Simulation summary

According to DFT-HSE06, substitutional Tm on the Li site in Li5TaO5 [C2/m] (atomic position 4i: 0.29, 0, 0.15) (remark: further charges may be stable; 4f levels left out) has a trap level Et − Ev (+1/+2) of 4.41 eV and a trap depth Ec − Et (+1/+2) of 0.96 eV.
According to r2SCAN+rVV10 with HSE06 band edges, substitutional P on the Si site in stannite-type Cu2HgSiTe4 (under the most favorable growth conditions for the defect) has a defect formation energy E^f for a mid-gap Fermi level of 1.46 eV.
At the r2SCAN+rVV10 level, the (111) surface of CuC2S2O6F6 [P-1] (CS-terminated, with OF beneath, from the bulk band edges) shows an E_vac − E_CBM of 5.5 eV.
According to DFT-r2SCAN, Cu2Sc2O5 [Pna21] has a magnetic moment of 0.0 μB per atom.
According to DFT-HSE06, substitutional Ni on the Sc site in BiSc(BO3)2 [R-3] has a trap level Et − Ev (0/+1) of 0.32 eV, a donor ionization energy (0/+1) of 4.81 eV, an acceptor ionization energy (-1/0) of 0.48 eV, a trap depth Ec − Et (-1/0) of 4.65 eV, a trap level Et − Ev (-3/-1) of 4.96 eV and a trap depth Ec − Et (-3/-1) of 0.16 eV.
According to r2SCAN with HSE06 band edges, a missing Ag atom in Ag2CuAsS4 [I-4] (direct coordinates 0 0.5 0.25, Wyckoff symbol 2c) has an acceptor ionization energy (-1/0) of 0.10 eV and a trap depth Ec − Et (-1/0) of 1.24 eV.
At the r2SCAN with HSE06 band edges level, substitutional Eu on the Y site in N-wollastonite (YSiO2N) [C2/c] (lattice site 4a (0 0 0), growth environment most favourable for its incorporation) (remark: By its imaginary polar vibration the perfect crystal would distort at 0 K, and these numbers are for the undistorted form) shows a defect formation energy E^f for a mid-gap Fermi level of 0.43 eV.
According to r2SCAN with HSE06 band edges, substitutional Gd on the Zr site in Zr3GeO8 [I-42m] (on the 2a site, fractional coordinates 0, 0, 0) has an emission FWHM at 300 K for electron capture in charge state 0 of 0.72 eV.
According to r2SCAN+rVV10, the (100) surface of C21H13CdNO4 [P-1] (terminated by H (out of C2H), with 2 C (out of C2H) and C2OH beneath) has a γ_surf of 0.8 J m-2.
At the r2SCAN+rVV10 with HSE06 band edges level, a native vanadium interstitial in V2O5 [Pnma] (remark: further charges may be stable) shows a number of unpaired electrons in the +5 charge state of 0.00, a number of unpaired electrons in the +4 charge state of 1, a number of unpaired electrons in the +3 charge state of 2, a number of unpaired electrons in the +2 charge state of 1 and a number of unpaired electrons in the +1 charge state of 4.
At the r2SCAN+rVV10 with HSE06 band edges level, antisite Al on the In sublattice in Ag2InAlTe4 [I-4] (under the most favorable growth conditions for the defect) shows a charge-state 0 formation energy (EF at the VB maximum) of 0.05 eV.
According to DFT-r2SCAN, SrTiVO5 [C2/c] has an average volume per atom of 13 Å³/atom.